First-principles data

Within DFT (r2SCAN), HfO2 with the monoclinic P21/c structure, Ba acceptors on 3.12% of the cation sublattice, O-site vacancies (1.56%) providing charge compensation (epitaxial constraint: polar phase (001), biaxial strain +1%, orientation of lowest energy for this phase, 1 SQS, Hf31BaO63) (remark: not checked against measurements) is found to have a mean strain-clamped static permittivity, electronic plus ionic of 18.9, a static permittivity normal to the film at fixed strain, with its long axis along the film's normal and its twofold axis in the film's plane of 16.2, an average ion-clamped dielectric constant ε_∞ of 4.55, a minimum principal static dielectric constant (clamped, constant strain) of 15.7, a middle eigenvalue of the static dielectric tensor at fixed strain of 20.0 and a maximum principal static dielectric constant, strain-clamped of 21.0.
Ge-substituted ZrO2 (monoclinic, P21/c) with a Ge cation fraction of 6.25% (epitaxial constraint: polar phase (001), biaxial strain -1%, orientation of lowest energy for this phase, 1 SQS, Zr30Ge2O64) was studied in r2SCAN+rVV10 (remark: not checked against measurements), where its mean strain-clamped static permittivity, electronic plus ionic equals 19.6, its static permittivity normal to the film at fixed strain, with its long axis along the film's normal and its twofold axis in the film's plane equals 16.4, its average ion-clamped dielectric constant ε_∞ equals 4.89, its minimum principal static dielectric constant (clamped, constant strain) equals 16.3, its middle eigenvalue of the static dielectric tensor at fixed strain equals 21.0 and its maximum principal static dielectric constant, strain-clamped equals 21.5.